At the GGA-PBE level, monoclinic intermetallic Pd4Au3Ag (C2/m, No. 12) (under biaxial strain of +3% in the (100) plane, other dimensions fixed) (remark: doubtful) shows an E(ε) − E(0) of 26.89 meV/atom.
At the MACE-MPA-0 (machine-learned potential) level, MnTe (Cmcm) (+2.4% uniaxial strain along [010], other dimensions held) (remark: doubtful: it relaxed to a cell whose proportions differ from the given one's by over 8%) shows an E(ε) − E(0) of 2.856 meV/atom and a stress along the uniaxial loading direction (positive for tension) of 1.570 GPa.
According to GGA-PBEsol, Ge4Sn (I-4m2) (remark: doubtful) has a mean density of states in a window of roughly ±0.2 eV centred on EF of 0.074 states/eV per atom.
At the r²SCAN level, orthorhombic SrPbLa4O8 (strontium lead lanthanum oxide) (Amm2, No. 38) (remark: doubtful: it includes the strain energy of another functional's geometry) shows a heat of formation of -3.12 eV atom⁻¹.
At the GW (G0W0@PBE) level, SnC3 (P-4m2) shows a calculated minimum direct energy gap of 1.206 eV.
According to LDA (VWN), rhombohedral GaSbAs2 (R3m, No. 160) (lattice parameters set to GaAlAs2 values) has a mean density of states in a window of roughly ±0.2 eV centred on EF of 0.479 states/eV per atom and a Fermi velocity averaged over the Fermi surface of 8.154 10⁵ m/s.
According to r²SCAN, BaSi2 (P6/mmm) (+1% uniaxial strain along [1-100]) has a mean density of states in a window of roughly ±0.2 eV centred on EF of 0.586 states/eV per atom.
According to MACE-MPA-0+D3(BJ) (machine-learned potential), WMo3S4Se4 (Cm) (+3% uniaxial strain along [001]) has a volume of 19.4 Å3/atom.